DFT results

crystal  symmetry  case  method  remark  result
HfAuCoZn  F-43m  -  HSE06 hybrid DFT  not the ground state  lowest Γ-point phonon frequency excluding acoustic modes (imaginary reported as negative) 131.9 1/cm
Li  Im-3m  +1.2% uniaxial strain along [001]  rev-vdW-DF2  -  D(E) averaged from about 0.2 eV below to about 0.2 eV above EF 0.484 states/eV per atom; mean magnitude of the group velocity on the Fermi surface 8.300 10⁵ m/s; energy relative to the unstrained structure -0.031 meV per atom; uniaxial stress (tension positive) -0.047 GPa
Al3 As4 In1  I-42m  on the lattice of InAl3P4  DD-RSH-CAM  -  calculated E_gap 2.05 eV
Ge1 Ir1 Ta1  F-43m  -  AM05  -  harmonic mean of the directional hole effective masses 0.647 m₀
Ti2PtCuIn2  P-6m2  -  MACE-MPA-0 (machine-learned potential)  -  G_VRH 36.09 GPa; modulus of elasticity (Hill average) 97.72 GPa; C11 203.1 GPa; C12 126.7 GPa; C13 58.34 GPa; C33 148.9 GPa
Mg3 O4 Zn1  Imm2  at 12 GPa  r2SCAN meta-GGA  -  cell parameter a 3.401 angstrom; cell parameter along the b axis 8.262 angstrom; length of lattice vector c 5.855 angstrom; ρ_calc 4.083 g/cm^3; mean nearest-neighbor separation 1.955 angstrom; shortest Zn–neighbor distance in the first coordination shell 1.958 angstrom
N3 O1 S2 Sc6  C2/m  -  GGA-PBEsol  -  lowest Γ-point phonon frequency excluding acoustic modes (imaginary reported as negative) 149.3 1/cm
Cs1 F1 H2 Sr1  P4/mmm  -  PET-MAD-S 1.6 (machine-learned potential)  -  lowest Γ-point phonon frequency excluding acoustic modes (imaginary reported as negative) 43.16 1/cm